First-principles data

Within r2SCAN meta-GGA, the Cu_Ga defect in Mo2GaC MAX phase (site fraction 1/8) is found to have a substitution energy E_sub of 0.91 eV.
Within PET-OMat-S (machine-learned potential), the Zn_V defect in L12 VCo3 (site fraction 1/8) is found to have a substitution energy E_sub of 1.07 eV.
The Sb_Ge defect in HfGe2SiO8 [C2/m, monoclinic] (site fraction 1/4) was studied in HSE06 hybrid DFT (remark: doubtful: it includes the strain energy of another functional's geometry), where its substitution energy E_sub equals 3.22 eV.
Within DFT (PBEsol), the As_Sn defect (site 2 of 2) in ScRu4Sn3 [I4/mmm, tetragonal] (site fraction 1/12) (remark: doubtful) is found to have a substitution energy E_sub of 0.39 eV.
Ga substituting for Sn (site 1 of 2) in Ni6AuIn3Sn2 [Pmm2] (1 in 4) was studied in optB88-vdW (remark: doubtful: it includes the strain energy of another functional's geometry), where its substitution energy E_sub equals -0.08 eV.
Within r2SCAN meta-GGA, Al substituting for B (site 2 of 3) in KB3S5 [P1] (1 in 12) is found to have a substitution energy E_sub of -0.95 eV.
The Sc_Mo defect (next to 4 S and 2 Se) in Mo3ReS4Se4 [Imm2, orthorhombic] (site fraction 1/6) was studied in SevenNet-l3i5 (machine-learned potential) (remark: doubtful: it includes the strain energy of another functional's geometry), where its substitution energy E_sub equals -0.71 eV.
The Zn_Al defect in Sr3Al2Ge4 [C2/m, monoclinic] (site fraction 1/6) was studied in PET-OMAD-S (machine-learned potential), where its substitution energy E_sub equals 0.16 eV.
The In_Zn defect in Zn3Ga2Se6 [R3, rhombohedral] (site fraction 1/9) was studied in DFT (PBEsol), where its substitution energy E_sub equals 1.39 eV.
Sn substituting for Sb in InAlPSb [Pmc21] (1 in 8) was studied in r2SCAN+SOC (remark: doubtful), where its substitution energy E_sub equals 0.88 eV.
Within HSE06 hybrid DFT, Mn substituting for Cu in ZrCuGa [Pnma] (1 in 8) (remark: doubtful) is found to have a substitution energy E_sub of 0.29 eV.
Within HSE06 hybrid DFT, the Rh_Pd defect in LaPd2F8 [C2/m, monoclinic] (site fraction 1/6) (remark: doubtful: the cells may be in different spin or electronic states, so their differences needn't come from the stated change) is found to have a substitution energy E_sub of -2.40 eV.